Computed values

Calculations on IrDySi3 in I4mm with PBEsol+SOC yield a density of states N(E) averaged over approximately EF ± 0.2 eV of 1.564 states/eV per atom, a maximum atom-resolved spin moment of 4.498 μB and a maximum absolute m_orb over all atomic sites of 2.803 μB. Experimentally, IrDySi3 (I4mm) has an ordered moment of 8.7 μB (for Dy, average moment, incommensurate modulated structure, 161Dy Mossbauer).
With r²SCAN, we obtain for Al2SrH2 in P-3m1 (lattice fixed to that of SrGa2H2) a density of states N(E) averaged over approximately EF ± 0.2 eV of 0.063 states/eV per atom, a direction-averaged Drude plasma frequency of 1.885 eV, an ωp (basal plane) of 2.001 eV, a bulk resistivity × MFP, directional mean of 83.97 10⁻¹⁶ Ω m² and a basal-plane resistivity scaling figure of merit (ρ0λ) of 76.22 10⁻¹⁶ Ω m².
With optB88-vdW, we obtain for Bi4AlIn3 in R3m a density of states N(E) averaged over approximately EF ± 0.2 eV of 0.098 states/eV per atom.
With TM, we obtain for NbB4 in P63/mmc a density of states N(E) averaged over approximately EF ± 0.2 eV of 0.271 states/eV per atom.
Calculations on AuSrBaGe in R3m (lattice fixed to that of BaSrCuGe) with HSE06 yield a density of states N(E) averaged over approximately EF ± 0.2 eV of 0.586 states/eV per atom and a mean magnitude of the group velocity on the Fermi surface of 3.887 10⁵ m/s.
With LDA, we obtain for RhTa3 in Pm-3n a density of states N(E) averaged over approximately EF ± 0.2 eV of 0.513 states/eV per atom.
With optB88-vdW, we obtain for vanadium(II) oxide (VO) in P4/nmm a density of states N(E) averaged over approximately EF ± 0.2 eV of 0.731 states/eV per atom and a mean magnitude of the group velocity on the Fermi surface of 3.589 10⁵ m/s.
Calculations on Al2Ga2N3Sb in Cm with r²SCAN yield a density of states N(E) averaged over approximately EF ± 0.2 eV of 0.180 states/eV per atom.
With HISS, we obtain for In2Au4AsBi in Fmmm (on the lattice of In2Au4SbBi) (remark: doubtful: it relaxed to a cell whose proportions differ from the given one's by over 8%) a density of states N(E) averaged over approximately EF ± 0.2 eV of 0.321 states/eV per atom.
Calculations on AlTi2N in R-3m with r2SCAN+rVV10 yield a density of states N(E) averaged over approximately EF ± 0.2 eV of 0.430 states/eV per atom, a mean magnitude of the group velocity on the Fermi surface of 3.526 10⁵ m/s, a direction-averaged Drude plasma frequency of 3.782 eV, an ωp (basal plane) of 3.791 eV, an intraband plasma frequency ωp (E ∥ c) of 3.763 eV and a bulk resistivity × MFP, directional mean of 14.90 10⁻¹⁶ Ω m².
Calculations on scandium disilicide (ScSi2) in P6/mmm (lattice fixed to that of YSi2) with HSE06 yield a density of states N(E) averaged over approximately EF ± 0.2 eV of 0.592 states/eV per atom and a mean magnitude of the group velocity on the Fermi surface of 6.500 10⁵ m/s.
With r2SCAN+SOC, we obtain for Ag5Ti in P-62m (lattice fixed to that of ScAg5) a density of states N(E) averaged over approximately EF ± 0.2 eV of 0.818 states/eV per atom.
With BLYP, we obtain for CoHf4Si in I422 a density of states N(E) averaged over approximately EF ± 0.2 eV of 1.089 states/eV per atom.
With PBEsol, we obtain for PdFe4Ti in F-43m (remark: doubtful) a density of states N(E) averaged over approximately EF ± 0.2 eV of 1.136 states/eV per atom, a spin polarization near the Fermi level of -20.29 %, a shear modulus (VRH average) of 103.6 GPa, a VRH Young's modulus of 260.4 GPa, an elastic stiffness c11 of 282.8 GPa and an elastic stiffness c12 of 126.7 GPa.
With LDA (VWN), we obtain for Ca2HgNBi in P4/mmm a density of states N(E) averaged over approximately EF ± 0.2 eV of 0.306 states/eV per atom.
Calculations on RuRhTa in P63/mmc with HSE06 yield a density of states N(E) averaged over approximately EF ± 0.2 eV of 0.324 states/eV per atom, a shear modulus (VRH average) of 99.66 GPa, a VRH Young's modulus of 267.4 GPa, an elastic stiffness c11 of 482.7 GPa, an elastic stiffness c12 of 247.5 GPa and an elastic stiffness c13 of 139.1 GPa.
Calculations on CuPd3Ca2 in R-3m (lattice fixed to that of Ca2Pd3Ag) with WC yield a density of states N(E) averaged over approximately EF ± 0.2 eV of 0.445 states/eV per atom.
Calculations on Sc2NiSb in Amm2 with LDA yield a density of states N(E) averaged over approximately EF ± 0.2 eV of 0.673 states/eV per atom and a mean magnitude of the group velocity on the Fermi surface of 2.700 10⁵ m/s.
With r²SCAN, we obtain for AlCo7 in Fm-3m (uniaxial ε_[001] = +1.5%, ε⊥ = 0) a density of states N(E) averaged over approximately EF ± 0.2 eV of 0.675 states/eV per atom, a spin polarization near the Fermi level of -63.66 %, a maximum atom-resolved spin moment of 1.924 μB, an E_strain of 1.634 meV per atom and a uniaxial stress σ (positive in tension) of 3.158 GPa.
With SCAN+rVV10, we obtain for TiVS3Se in P3m1 a density of states N(E) averaged over approximately EF ± 0.2 eV of 0.297 states/eV per atom, a spin polarization near the Fermi level of 58.33 % and a maximum atom-resolved spin moment of 1.266 μB.
With r²SCAN, we obtain for vanadium(II) sulfide (VS) in P-6m2 (lattice fixed to that of NbS) a density of states N(E) averaged over approximately EF ± 0.2 eV of 0.988 states/eV per atom and a mean magnitude of the group velocity on the Fermi surface of 2.821 10⁵ m/s.
Calculations on ZnCu2Sc in Fm-3m with TM yield a density of states N(E) averaged over approximately EF ± 0.2 eV of 0.588 states/eV per atom and a mean magnitude of the group velocity on the Fermi surface of 4.980 10⁵ m/s.
Calculations on CaPtSiGe2 in I4mm (+2.4% biaxial strain in the (110) plane) with HISS yield a density of states N(E) averaged over approximately EF ± 0.2 eV of 0.234 states/eV per atom, an E_strain of 11.33 meV per atom and an average in-plane stress (σxx + σyy)/2 (tensile > 0) of 3.949 GPa.
Calculations on AlZr2C in R-3m with LAK yield a density of states N(E) averaged over approximately EF ± 0.2 eV of 0.272 states/eV per atom and a mean magnitude of the group velocity on the Fermi surface of 5.879 10⁵ m/s.